First-principles data

According to ωB97X-D3(BJ), the product complex of the gas-phase abstraction Pt(CH3)2(cod) + O → Pt(CH2)(CH3)(cod) + OH (triplet; cod: 1,5-cyclooctadiene) has a C-H bond length (bond that breaks during the reaction) of 2.77 Å, a C-H Mayer bond order (bond broken by the reaction) of 0.00, a d(O–H) for the bond formed by the reaction of 0.97 Å and a Mayer bond order of the O–H bond formed in the reaction of 0.96.